Calculated properties

* free-standing (001) slab of polar orthorhombic (Pca21) HfO2 with 2 cation layers, polar axis c, 1×2 cell, with 1 × (O²⁻ added on the positive face and O²⁻ taken off on the negative face) per 52 Å² cell, faces named by its polarization as cut: one-shot HSE06 on r²SCAN+rVV10 orbitals and geometries (remark: not checked against measurements; the film left that phase as it relaxed, and what it became depends on the search) surface excess energy per unit area relative to the parent crystal, averaged over both sides 1.269 J/m², energy with respect to the bulk monoclinic (P21/c) phase 1109.4 meV per cation
* free-standing (001) slab of polar orthorhombic (Pca21) ZrO2 with 5 cation layers, polar axis c, bare, faces named by its polarization as cut: HSE06 on r²SCAN+rVV10 geometries (remark: not checked against measurements; the film left that phase as it relaxed, and what it became depends on the search) surface excess energy per unit area relative to the parent crystal, averaged over both sides 1.656 J/m², energy with respect to the bulk monoclinic (P21/c) phase 614.5 meV per cation, electron potential energy in vacuum outside the positive polar surface minus that outside the negative one -0.28 eV
* free-standing Hf0.5Zr0.5O2 slab (parent phase: tetragonal P42/nmc, orientation: (101), cation layers: 8), indexed on a 3.6 × 3.6 × 5.2 Å cell, Hf and Zr in alternate planes, with 4 × (O replaced by 2 F) on each face per 45 Å² cell: LDA on r²SCAN+rVV10 geometries (remark: not checked against measurements; the film left that phase as it relaxed, and what it became depends on the search) slab excess energy over the bulk crystal and isolated HF and H2O at 0 K, divided by the combined area of both faces -1.214 J/m², E_form referenced to monoclinic P21/c bulk and free molecular HF and H2O at 0 K -128.8 meV per cation, total-energy change per oxygen atom of the bare film replaced by 2 F, with uptake of HF and release of H2O (exothermic if negative) -1.867 eV, unsigned vacuum potential jump ΔV_vac between opposite faces 0.32 eV